DFT results

According to r²SCAN+SOC, conduction-band electrons in MgHg2Se2S (space group Cmc21, #36) (remark: The undoped crystal's own electrons and holes change the coefficient by 10 μV/K or more up to 10¹⁸ per cm³ at 900 K, and the second set's often at heavier doping and lower temperature too. Those values hang on the gap, and on giving electrons and holes the same relaxation time. r2SCAN usually makes a gap too narrow. HSE06 gives these bands a gap of 1.21 eV) has a maximum power factor per unit relaxation time (PF/τ) at 300 K of 1.3 ×10¹⁰ W/(m K² s), a maximum power factor per unit relaxation time (PF/τ) at 600 K of 3.5 ×10¹⁰ W/(m K² s) and a maximum power factor per unit relaxation time (PF/τ) at 900 K of 6.3 ×10¹⁰ W/(m K² s).
At the DFT-r2SCAN level, Rb2LaNb2O7Cl (space group P4/mmm, #123) shows a minimum Nb–O interatomic distance of 1.77 angstrom, a minimum La–O interatomic distance of 2.69 angstrom, a minimum Rb–O interatomic distance of 3.12 angstrom and a minimum Rb–Cl interatomic distance of 3.40 angstrom.
According to r²SCAN+U, Ba6Ni5O15 (space group R32, #155) has a mean phonon frequency ⟨ω⟩ for Ba atoms of 106 1/cm, a mean phonon frequency ⟨ω⟩ for Ni atoms of 320 1/cm and a mean phonon frequency ⟨ω⟩ for O atoms of 410 1/cm.
According to DFT-r2SCAN, Ru7IrO16 (space group Immm, #71) has a root-mean-square displacement of oxygen atoms along a at 298 K of 0.067 angstrom, a square root of the b-axis mean-square displacement of O at 298 K of 0.067 angstrom and a r.m.s. amplitude of thermal vibration of O along the c-axis at T = 298 K of 0.059 angstrom.